Calculated properties

With ωB97M-V/SMD//B3LYP-D4, we obtain for the cleavage of the Si–O bond by aqueous F⁻ in the Si(OH)F2-OSiH3 cluster model of SiO2 (associative pathway, 4 additional explicit waters, etchant concentration 1 mol/L) (remark: this method missed its lab check) a Gibbs energy barrier at 25 °C (largest rise from the reactants or any minimum reached first) of 63.3 kJ/mol, a log10 of the Eyring rate per bond in s⁻¹ (25 °C, 1 mol/L of etchant) of 1.7 and a log10 of the second-order Eyring rate constant per bond in L mol⁻¹ s⁻¹ (25 °C, dilute limit) of 5.2.

With LC-ωPBE-D3(BJ)/SMD//B3LYP-D4, we obtain for the aqueous oxidation of the Ge-Si bond of GeH(SiH3)(OH)-SiH3 (a cluster model of SiGe) by peracetic acid with HF (3 further explicit waters, etchant at 1 mol/L, its parts already together, multistep oxidation) (remark: this method missed its lab check; ωB97M-V's barriers for Ge and SiGe are far above those from measured etch rates) a Gibbs energy barrier at 25 °C (largest rise from the reactants or any minimum reached first) of 99.4 kJ/mol and a log10 of the Eyring rate per bond in s⁻¹ (25 °C, 1 mol/L of preassociated etchant) of -4.6.